{"formula": "PtS (platinum monosulfide)", "sg": "P4_2/mmc, No. 131", "case": "holes", "xc": "r²SCAN + SOC", "remark": "The undoped crystal's own electrons and holes change the coefficient by 10 μV/K or more up to 10¹⁸ per cm³ at 600 K and up to 10¹⁹ at 900 K, and the second set's often at heavier doping and lower temperature too. Those values, of which some even have their sign reversed, hang on the gap, and on giving electrons and holes the same relaxation time. r2SCAN usually makes a gap too narrow. HSE06 gives these bands a gap of 1.48 eV", "Seebeck coefficient α for a doping density of 1e+18/cm³ at 600 K [uV/K]": 616, "Seebeck coefficient α for a doping density of 1e+19/cm³ at 600 K [uV/K]": 455, "Seebeck coefficient α for a doping density of 1e+20/cm³ at 600 K [uV/K]": 276, "Seebeck coefficient α for a doping density of 1e+21/cm³ at 600 K [uV/K]": 139}
{"formula": "Ca4N2S", "sg": "Cmcm, No. 63", "case": "holes", "xc": "HSE06 + SOC", "Seebeck coefficient α for a doping density of 1e+18/cm³ at 600 K [uV/K]": 689, "Seebeck coefficient α for a doping density of 1e+19/cm³ at 600 K [uV/K]": 491, "Seebeck coefficient α for a doping density of 1e+20/cm³ at 600 K [uV/K]": 295, "Seebeck coefficient α for a doping density of 1e+21/cm³ at 600 K [uV/K]": 118}
{"formula": "Cd2ZnTe3", "sg": "Cc, No. 9", "case": "n-type carriers", "xc": "HSE06 + SOC", "Seebeck coefficient α for a doping density of 1e+18/cm³ at 600 K [uV/K]": -299, "Seebeck coefficient α for a doping density of 1e+19/cm³ at 600 K [uV/K]": -128}
{"formula": "CdSiN2", "sg": "Pna21", "case": "electrons", "xc": "r²SCAN + SOC", "Seebeck coefficient α for a doping density of 1e+18/cm³ at 600 K [uV/K]": -442, "Seebeck coefficient α for a doping density of 1e+19/cm³ at 600 K [uV/K]": -249, "Seebeck coefficient α for a doping density of 1e+20/cm³ at 600 K [uV/K]": -92}